Calculated properties

When D03 LaMg$_{3}$ is calculated with DFT (PBE), the shear modulus is 26 GPa and the Young's modulus is 63 GPa.
When rock-salt YTe is calculated with r2SCAN meta-GGA, the shear modulus is 25 GPa and the Young's modulus is 66 GPa.
When CeNiBN in P4/nmm is calculated with r2SCAN meta-GGA, the shear modulus is 92 GPa and the Young's modulus is 234 GPa.
We ran r2SCAN meta-GGA on LuRh$_{2}$ Laves phase and found that its shear modulus is 74 GPa and its Young's modulus is 196 GPa.
When orthorhombic beta-LiAlO$_{2}$ is calculated with r2SCAN meta-GGA, the shear modulus is 63 GPa and the Young's modulus is 156 GPa.
When CsTiF$_{5}$ (cesium titanium fluoride) in C2/m is calculated with r2SCAN meta-GGA, the shear modulus is 14 GPa and the Young's modulus is 34 GPa.
We ran DFT (PBE) on MgNiBN in P4/nmm and found that its shear modulus is 78 GPa and its Young's modulus is 199 GPa.
When TiFeSi in P-62m (no spin) is calculated with r2SCAN meta-GGA, the shear modulus is 97 GPa and the Young's modulus is 251 GPa.
When ordered Hf$_{0.2}$Ti$_{0.8}$P in R$\bar{3}$m is calculated with r2SCAN meta-GGA, the shear modulus is 91 GPa and the Young's modulus is 226 GPa.
We ran r2SCAN meta-GGA on BeAl$_{2}$GeO$_{6}$ in P2$_{1}$ and found that its shear modulus is 149.8 GPa and its Young's modulus is 371 GPa.
When Sc2Hf5O13 in P1 is calculated with r2SCAN meta-GGA, the shear modulus is 88 GPa and the Young's modulus is 232 GPa.
When AlTiTaO$_{6}$ (aluminum titanium tantalum oxide) in P2 is calculated with r2SCAN meta-GGA, the shear modulus is 124 GPa and the Young's modulus is 317 GPa.
We ran DFT (PBE) on Ni$_{6}$AlSe$_{2}$ (nickel aluminum selenide) in I$\bar{4}$m2 (spin-paired calculation) and found that its shear modulus is 45 GPa and its Young's modulus is 122 GPa.
When the Os-Rh-Al compound OsRhAl$_{2}$ in I4/mmm is calculated with r2SCAN meta-GGA, the shear modulus is 136 GPa and the Young's modulus is 341 GPa.
We ran r2SCAN+rVV10 on Ca(O$_{2}$)$_{2}$ in C2/m and found that its shear modulus is 28 GPa and its Young's modulus is 74 GPa.
We ran r2SCAN meta-GGA on Sc$_{2}$CBi in P6$_{3}$/mmc and found that its shear modulus is 54 GPa and its Young's modulus is 137 GPa.